Computed values

SnMgN2 (P-4m2, no. 115), wavelength: 470, thickness: 500, diameter: 20, bias: 1.2, gap: HSE06, bands: semilocal | AMSET (on r²SCAN's bands) | electron mobility (μ_e) in the PD: 1345.4 cm2/V·s | hole mobility in the photodiode: 27.9 cm2/V·s
CaKH3 (Pnma, no. 62), wavelength: 193, thickness: 2000, diameter: 80, bias: 5, gap: HSE06, bands: semilocal | AMSET (on r²SCAN's bands) | electron mobility (μ_e) in the PD: 31.2 cm2/V·s | hole mobility in the photodiode: 0.6 cm2/V·s